Formula; System; Theory; Surface energy [J/m²]
CuAu-I-type Ga₂SbAs; (210)-oriented surface; r²SCAN; 0.69